DFT results

Q: What does r2SCAN with the RPA's correction give for a neutral S vacancy in Pd6Ag2S (space group Fm-3m)?
A: The RPA-corrected E<sub>f</sub>(V_S) is 1.80 eV.

Task: estimate the r2SCAN with the RPA's correction result for a neutral v<sub>S</sub> center in rhombohedral AlSiS (space group R-3m, no. 166).
Answer: RPA-corrected E<sub>f</sub>(V_S) 4.53 eV